Computed values

formula, symmetry, system, functional, remark, result, measured
VW3, Immm, -2.4% biaxial strain in the (010) plane, PBEsol, -, volume 14.6 Å³ per atom, -
Cs2NpBr6, Fm-3m, -, MS-PBEl, "doubtful: the cells may be in different spin or electronic states, so their differences needn't come from the stated change", formation energy -1.54 eV per atom, formation enthalpy = -1682.3 kJ/mol (298.15 K)
anti-K2NiF4-type Ca4Bi2O, -, strained +3.6% in shear between [001] and [100], LDA, -, calculated smallest direct gap 1.077 eV, -
Ge1 P2 Pb1, I-42d, -, HSE06, -, calculated smallest direct gap 0.516 eV, -